Computed values

Eliashberg theory (on r2SCAN's linear response, with PBEsol's spin-orbit correction) gives PdBi (P63/mmc) (spin-orbit: if heavy) a coherence length ξ of the defect-free superconductor from r2SCAN, with any correction for spin-orbit interaction of 2931 nm and an electron–phonon coupling constant times mean square phonon energy (r2SCAN, including any spin–orbit correction) of 42 meV².

Eliashberg theory (on r2SCAN's linear response, with PBEsol's spin-orbit correction) predicts that V3W (No. 166) (spin-orbit: if heavy) has a coherence length ξ of the defect-free superconductor from r2SCAN, with any correction for spin-orbit interaction of 28 nm, a r2SCAN pairing gap variation over the Fermi surface, with spin-orbit correction if any of 23 % and an electron–phonon coupling constant times mean square phonon energy (r2SCAN, including any spin–orbit correction) of 486 meV².

Eliashberg theory (on r2SCAN's linear response, with PBEsol's spin-orbit correction) gives PdBi2 (I4/mcm) (spin-orbit: if heavy) a coherence length ξ of the defect-free superconductor from r2SCAN, with any correction for spin-orbit interaction of 81 nm, a r2SCAN pairing gap variation over the Fermi surface, with spin-orbit correction if any of 37 % and an electron–phonon coupling constant times mean square phonon energy (r2SCAN, including any spin–orbit correction) of 52 meV².

Eliashberg theory (on r2SCAN's linear response, with PBEsol's spin-orbit correction) gives Ca2TlIn (Fm-3m) (spin-orbit: if heavy) a coherence length ξ of the defect-free superconductor from r2SCAN, with any correction for spin-orbit interaction of 1005 nm, an electron–phonon coupling constant times mean square phonon energy (r2SCAN, including any spin–orbit correction) of 52 meV² and a μ₀H_c(0 K) of 6 mT.